Simulation summary

the reaction TiBr4* + Si* → TiBr3* + SiBr* on Si/Ti-terminated C54-TiSi2(131) (axes a < b < c) by RPBE//rev-vdW-DF2 (remark: this method puts whole depositions too far uphill) -> energy of reaction with all species adsorbed separately 0.21 eV
loss of the cyclic C(CH<sub>2</sub>)CHCHCHCH ligand from adsorbed Ru(cyclo-C(CH<sub>2</sub>)CHCHCHCH) to the Ru(0001) surface, leaving Ru* by RPBE//rev-vdW-DF2 (remark: this method puts whole depositions too far uphill) -> energy of reaction with all species adsorbed separately -0.16 eV
otherwise H-covered Ge(110), reaction Si2H5* → SiH* + SiH4(g) (elimination from an adsorbed fragment; the group's SiH3 leaves with one of its own H atoms) at two bonded surface atoms (Ge-Si2H5 and Ge-H), 1.36 nm² cell by rev-vdW-DF2//r2SCAN+rVV10 (remark: not checked against measurements) -> reaction energy with products at infinite separation 1.65 eV, energy of reaction to the adsorbed products (desorption not included) 1.46 eV, desorption energy E<sub>des</sub> (gaseous product) 0.19 eV
fluorinated monoclinic ZrO2(-111), with 18.0 F per nm², etch step *ZrF4 + *O + HF(g) + H2O(g) → *ZrF4-F + *O-H + H2O(g) (HF splitting its H-F bond over ZrF4 and O, with H2O as the proton's relay), at a site with one Zr that starts bonded to O at 1.97, O at 1.99, O at 2.24, F at 2.02, F at 2.07, F at 2.16 and F at 2.36 Å, 1.33 nm² cell by HSE06-D3(BJ)//r2SCAN+rVV10 (remark: not checked against measurements; an adsorbed atom ends beneath the surface; other bonds change too; the surface is metastable, as it has a lower form) -> rxn energy (sep. reactants → sep. products, best site found) 0.19 eV